Compound  Space group  Case  Method  Remark  Result
amorphous InGaZnO$_4$ capped with amorphous HfO$_2$  -  O atom (bonded to 1 Zn at 2.06 Å and 3 In at 2.12 to 2.18 Å; 5.3 Å from the defect's centre; 4.7 Å into the amorphous InGaZnO4 from the other interface) at an O vacancy (charge +2; 6.3 Å into the amorphous InGaZnO4 from the interface) in a stack  r²SCAN ΔSCF on HSE06 geometries  atoms' shifts narrowly missed their lab check; one small model of the interface; includes a wider rearrangement of the stack; atoms move off their sites  O 1s chemical shift relative to the same atom in the absence of the defect 1.03 eV
hexagonal La2O3  P-3m1  Sr on La's site next to a vacancy of O, charge +1, on the O site with 4 La at 2.37 to 2.45 Å, atom: O with 6 La at 2.51 to 2.83 Å, 5.0 Å from the defect  HSE06 ΔSCF on r²SCAN geometries  such values missed their lab check  O 1s XPS chemical shift vs. the equivalent site in the defect-free crystal 0.26 eV; O 1s core-level shift with respect to the site-averaged pristine bulk value 0.00 eV
amorphous InGaO_x (In/Ga = 1/5)  -  O atom (neighbours Ga at 1.86 Å (which has 4 O), Ga at 1.90 Å (4 O), In at 2.09 Å (5 O); 2.36 Å from the defect) at an O vacancy holding one H (charge +1; as H on metal; the missing O was bonded to 1 In and 2 Ga; nearest metals Ga at 1.7 Å, In at 2.1 Å, Ga at 2.3 Å, Ga at 3.2 Å and Ga at 3.4 Å)  r²SCAN ΔSCF  not checked against measurements; a learned potential made the glass; without the cell's charged background, about 0.2 eV higher per unit of positive charge  XPS chemical shift ΔE$_b$ of the O 1s level relative to its mean in the defect-free film 0.60 eV
amorphous phase of In-Ga-Zn-O with 2:1:3 cation stoichiometry  -  O atom (neighbours In at 2.03 Å (which has 6 O), In at 2.08 Å (5 O), In at 2.08 Å (6 O)), non-defective cell, melt-quench realization 4  HSE06 ΔSCF on r²SCAN geometries  not checked against measurements; a learned potential made the glass  XPS chemical shift ΔE$_b$ of the O 1s level relative to its mean in the defect-free film -0.47 eV
beta-Ga$_2$O$_3$  C2/m, monoclinic  pair made of Sn replacing Ga and Zn replacing Ga, charge 0, on the Ga site with 6 O at 1.94 to 2.07 Å, atom: O with 1 Ga at 1.83 Å, 1 Sn at 1.99 Å and 1 Zn at 2.06 Å, 2.0 Å from the defect  PBEsol ΔSCF on r²SCAN geometries  such values missed their lab check  O 1s XPS chemical shift vs. the equivalent site in the defect-free crystal -0.05 eV; O 1s core-level shift with respect to the site-averaged pristine bulk value -0.27 eV
monoclinic ZrO$_2$(010) sandwiched between TiN(001) electrodes with an excess of 5.5 O atoms/nm²  -  O atom (bonded to 1 Mg at 2.06 Å and 3 Zr at 2.10 to 2.30 Å; bonded to the added Mg; 4.4 Å into the monoclinic ZrO2(010) from the electrode's outer plane) at Mg on Zr's site (3.2 Å into the monoclinic ZrO2(010) from the electrode's outer plane) in a stack  LAK ΔSCF on r²SCAN geometries  atoms' shifts narrowly missed their lab check; one small model of the interface; includes a wider rearrangement of the stack  O 1s chemical shift relative to the same atom in the absence of the defect -0.16 eV
m-HfO$_2$(001) between two TaN(001) contacts  -  added O atom (bonded to 4 Ta at 2.02 to 2.12 Å; 3.4 Å into the electrode from the electrode's outer plane) at interstitial O (3.4 Å into the electrode from the electrode's outer plane) in a stack  PBEsol ΔSCF on r²SCAN geometries  atoms' shifts narrowly missed their lab check; one small model of the interface; the stack has a lower, rebuilt form; includes a wider rearrangement of the stack; the shift's zero is unsure by a few tenths of an eV; includes this model's interface dipole  ΔBE(O 1s) vs. the defect-free m-HfO$_2$(001) mean at 3–5.5 Å from the metal -0.13 eV; initial-state O 1s binding-energy shift with respect to the mean peak position 3–5.5 Å from the metal in monoclinic HfO$_2$(001) without the defect 0.23 eV; final-state contribution to the O 1s core-level shift relative to the average line 3 to 5.5 Å from the metal in defect-free monoclinic HfO$_2$(001) -0.36 eV
(001) silicon with HfO$_2$ over an interlayer of SiO$_2$  -  O atom (bonded to 3 Hf at 2.02 to 2.35 Å; 1.8 Å from the defect's centre; 4.9 Å into the amorphous HfO2 from the SiO2/HfO2 interface nearest the channel's lower face) at an O vacancy (charge +2; 4.5 Å into the amorphous HfO2 from the SiO2/HfO2 interface nearest the channel's upper face) in a stack  PBEsol ΔSCF on HSE06 geometries  atoms' shifts narrowly missed their lab check; one small model of the interface; includes a wider rearrangement of the stack; a final state kept from drawing electrons into an empty level; includes this model's interface dipole  O 1s core-level shift relative to the mean binding energy inside the defect-free amorphous SiO$_2$ on the channel's upper face -1.65 eV; initial-state component of the O 1s BE shift with respect to the mean line in the undefected amorphous SiO$_2$ on the channel's upper face -0.29 eV; screening contribution to the O 1s CLS vs. the mean line in defect-free amorphous SiO$_2$ on the upper face of the channel -1.36 eV
amorphous HfO2 on amorphous Al2O3  -  O atom (bonded to 2 Al at 1.85 to 2.04 Å and 1 Hf at 2.19 Å; 2.3 Å from the defect's centre; 1.2 Å into the amorphous Al2O3 from the interface) at an O vacancy (charge +2; 0.5 Å into the amorphous Al2O3 from the interface) in a stack  PBEsol ΔSCF on HSE06 geometries  atoms' shifts narrowly missed their lab check; one small model of the interface; includes a wider rearrangement of the stack  O 1s chemical shift from the average binding energy in the bulk-like region of the amorphous Al$_2$O$_3$ in the absence of the defect 0.90 eV; O 1s initial-state shift with respect to the average binding energy in the interior of the amorphous Al$_2$O$_3$ without the defect 1.54 eV; final-state relaxation component of the oxygen 1s photoemission shift from the average line inside the amorphous Al$_2$O$_3$ before the defect is introduced -0.64 eV
amorphous GaZnO_x (Ga/Zn = 2/1)  -  O atom (neighbours Ga at 1.86 Å (which has 4 O), Ga at 1.90 Å (3 O), Ga at 1.92 Å (4 O); 2.38 Å from the defect) at an O vacancy holding one H (charge +1; as H on metal; the missing O was bonded to 2 Ga and 2 Zn; nearest metals Ga at 1.7 Å, Ga at 2.2 Å, Zn at 2.5 Å, Zn at 2.5 Å and Zn at 2.9 Å)  r²SCAN ΔSCF  not checked against measurements; a learned potential made the glass; without the cell's charged background, about 0.2 eV higher per unit of positive charge  XPS chemical shift ΔE$_b$ of the O 1s level relative to its mean in the defect-free film 0.36 eV
glassy In$_2$O$_3$  -  O atom (neighbours In at 2.04 Å (which has 4 O), In at 2.07 Å (5 O), In at 2.13 Å (5 O); 2.83 Å from the defect) at an O vacancy (charge +2; the missing O was bonded to 3 In; nearest metals In at 2.3 Å, In at 2.4 Å, In at 3.3 Å, In at 3.4 Å and In at 4.0 Å)  LAK ΔSCF on r²SCAN geometries  not checked against measurements; a learned potential made the glass; includes a lasting rearrangement of the glass; without the cell's charged background, about 0.2 eV higher per unit of positive charge  XPS chemical shift ΔE$_b$ of the O 1s level relative to its mean in the defect-free film 0.58 eV
hydroxylated α-cristobalite SiO$_2$(101) (single silanols, 4.9 OH/nm²)  -  O atom (bonded to C and Hf; one of 4 alike) of intact adsorbed Hf(OEt)4, adsorbate coverage of 0.61 per nm²  PBEsol ΔSCF on r²SCAN+rVV10 geometries  not checked against measurements; at best metastable, as a reacted form is lower  core-level O 1s binding-energy shift (relative to O bonded to C and Hf in gaseous Hf(OEt)4, a mean over 4 such atoms) -0.06 eV
amorphous In$_2$O$_3$ capped with amorphous HfO$_2$  -  O atom (bonded to 4 Hf at 2.05 to 2.64 Å; 3.0 Å from the defect's centre; 5.6 Å into the amorphous HfO2 from the other interface) at an O vacancy with added F (charge +1; 5.5 Å into the amorphous HfO2 from the interface) in a stack  r²SCAN ΔSCF on HSE06 geometries  atoms' shifts narrowly missed their lab check; one small model of the interface  O 1s chemical shift relative to the same atom in the absence of the defect 0.22 eV
nitrided 4H-SiC(11-20)/SiO$_2$ stack  -  O atom (bonded to 2 Si at 1.64 Å with an angle of 123°; 5.8 Å from the defect's centre; 3.8 Å into the amorphous SiO2 from the other interface) at interstitial H (charge +1; 3.1 Å into the amorphous SiO2 from the interface) in a stack  HSE06 ΔSCF  atoms' shifts narrowly missed their lab check; one small model of the interface  O 1s chemical shift relative to the same atom in the absence of the defect 0.47 eV
amino-functionalized (001) facet of monoclinic-phase HfO$_2$, carrying 3.8 NH$_2$ bridges and 3.8 OH bridges per nm²  -  O atom (in CHO2; bonded to C, and to 2 Hf of the surface) of reacted HCOOH (split into CHO2 (on Hf) and H (on N)), adsorbate coverage of 0.95 per nm²  PBEsol ΔSCF on r²SCAN+rVV10 geometries  not checked against measurements; the surface is metastable, as it has a lower form; other products may be lower  ΔBE(O 1s) vs. O bonded to C in HCOOH(g) -1.83 eV
a-Al$_2$O$_3$ between two TaN(001) contacts  -  O atom (bonded to 3 Al at 1.80 to 1.90 Å; 3.8 Å into the amorphous Al2O3 from the electrode's outer plane) in a stack  LAK ΔSCF on r²SCAN geometries  atoms' shifts narrowly missed their lab check; one small model of the interface; the stack has a lower, rebuilt form; the shift's zero is unsure by a few tenths of an eV  O 1s BE shift (reference: mean peak position in amorphous Al$_2$O$_3$, 3–5.5 Å from the metal) -0.63 eV
amorphous HfO$_2$ on single-layer MoS$_2$  -  O atom (bonded to 3 Hf at 2.15 to 2.31 Å; 0.0 Å from the defect's centre; 2.0 Å into the amorphous HfO2 from the interface) at an O dangling bond (backed by three Hf) (charge -1; 2.0 Å into the amorphous HfO2 from the interface) in a stack  r²SCAN ΔSCF on HSE06+D3(BJ) geometries  atoms' shifts narrowly missed their lab check; one small model of the interface  O 1s chemical shift from the average binding energy in the bulk-like region of the amorphous HfO$_2$ in the absence of the defect -0.67 eV
β-Si3N4(0001) with 6.0 Si-H and 6.0 NH per nm²  -  O atom (bonded to Si of the surface; accepting an H bond from N) of reacted O3 (split into OH (with H from the slab, on Si), O (on Si) and O (on N)), adsorbate coverage of 0.67 per nm²  r²SCAN ΔSCF on r²SCAN+rVV10 geometries  not checked against measurements; other products may be lower; less sure, as electrons probably drifted into a level that the hole pulls down  O 1s CLS vs. O bonded to 2 O in gas-phase O$_3$ -14.00 eV; core-hole screening contribution to the O 1s shift relative to O bonded to 2 O in the gas-phase O$_3$ molecule -4.10 eV
amorphous SiO2 on amorphous InGaZnO4  -  O atom (bonded to 1 H at 0.97 Å, 1 Ga at 1.89 Å and 1 In at 2.22 Å; bonded to the added H; 6.3 Å into the amorphous InGaZnO4 from the interface) at C on O's site with added H (charge +7; 4.5 Å into the amorphous InGaZnO4 from the interface) in a stack  PBEsol ΔSCF on HSE06 geometries  atoms' shifts narrowly missed their lab check; one small model of the interface; includes a wider rearrangement of the stack; an unsure alignment; atoms move off their sites  O 1s chemical shift from the average binding energy in the bulk-like region of the amorphous InGaZnO$_4$ in the absence of the defect 1.73 eV; O 1s initial-state shift with respect to the average binding energy in the interior of the amorphous InGaZnO$_4$ without the defect 0.97 eV; final-state relaxation component of the oxygen 1s photoemission shift from the average line inside the amorphous InGaZnO$_4$ before the defect is introduced 0.76 eV
compressively strained SiO$_2$/Si(001) (1.5% biaxial)  -  O atom (bonded to 2 Si at 1.60 to 1.64 Å with an angle of 142°; 2.7 Å from the defect's centre; 1.7 Å into the Si from the interface) at interstitial O (charge 0; 0.1 Å into the Si from the interface) in a stack  r²SCAN ΔSCF on HSE06 geometries  atoms' shifts narrowly missed their lab check; one small model of the interface  O 1s chemical shift relative to the same atom in the absence of the defect 0.30 eV
amorphous Al2O3 on amorphous InGaZn4O7  -  O atom (bonded to 1 H at 0.96 Å, 1 Zn at 2.00 Å and 1 In at 2.29 Å; bonded to the added H; 6.0 Å into the amorphous InGaZn4O7 from the interface) at Sn on Zn's site with added H (charge +3; 6.2 Å into the amorphous InGaZn4O7 from the interface) in a stack  PBEsol ΔSCF on HSE06 geometries  atoms' shifts narrowly missed their lab check; one small model of the interface; includes a wider rearrangement of the stack  O 1s chemical shift from the average binding energy in the bulk-like region of the amorphous InGaZn$_4$O$_7$ in the absence of the defect 2.33 eV; O 1s initial-state shift with respect to the average binding energy in the interior of the amorphous InGaZn$_4$O$_7$ without the defect 1.59 eV; final-state relaxation component of the oxygen 1s photoemission shift from the average line inside the amorphous InGaZn$_4$O$_7$ before the defect is introduced 0.74 eV
amorphous GaZnO_x (Ga/Zn = 1/5)  -  O atom (neighbours Ga at 1.89 Å (which has 4 O), Zn at 1.92 Å (3 O), Zn at 2.15 Å (4 O), Zn at 2.25 Å (5 O)), non-defective cell, melt-quench realization 3  r²SCAN ΔSCF  not checked against measurements; a learned potential made the glass  XPS chemical shift ΔE$_b$ of the O 1s level relative to its mean in the defect-free film 0.57 eV
amorphous In-Ga-Zn oxide (In:Ga:Zn = 1:2:1)  -  O atom (neighbours Ga at 1.85 Å (which has 4 O), Ga at 1.86 Å (5 O), Zn at 2.08 Å (4 O); 3.37 Å from the defect) at an O vacancy with one H 3.9 Å away (charge -1; as H on metal; the missing O was bonded to 1 In and 2 Ga; the metals nearest to the vacant site are In at 1.4 Å, Ga at 1.7 Å, Zn at 2.2 Å, Ga at 2.8 Å and Zn at 3.6 Å)  r²SCAN ΔSCF  not checked against measurements; a learned potential made the glass; metals trap two of the electrons, and in HSE06 such forms are almost never as stable as charge +1; without the cell's charged background, about 0.2 eV higher per unit of positive charge  XPS chemical shift ΔE$_b$ of the O 1s level relative to its mean in the defect-free film -0.09 eV
amorphous InZnO_x (In/Zn = 1/5)  -  O atom (neighbours Zn at 2.00 Å (which has 5 O), Zn at 2.02 Å (5 O), Zn at 2.06 Å (4 O), Zn at 2.17 Å (5 O), In at 2.17 Å (6 O)), non-defective cell, melt-quench realization 3  HSE06 ΔSCF on r²SCAN geometries  not checked against measurements; a learned potential made the glass  XPS chemical shift ΔE$_b$ of the O 1s level relative to its mean in the defect-free film -0.66 eV